Computed values

## Ga on Al's site near the interface of amorphous Al2O3 on amorphous In3GaZn2O8, 4.4 Å into the amorphous Al2O3 from interface 2, at a site bonded to 5 O
HSE06 results
remark: one site in one model; shallow levels aren't counted
thermodynamically stable charge state for all Fermi levels in the gap of amorphous In3GaZn2O8: 0.00 e

## In on Hf's site near the interface of amorphous HfO2 on amorphous In3GaZn2O8, 1.2 Å into the amorphous HfO2 from interface 1, at a site bonded to 6 O
TASK results
remark: one site in one model; shallow levels aren't counted
thermodynamically stable charge state for all Fermi levels in the gap of amorphous In3GaZn2O8: -1 e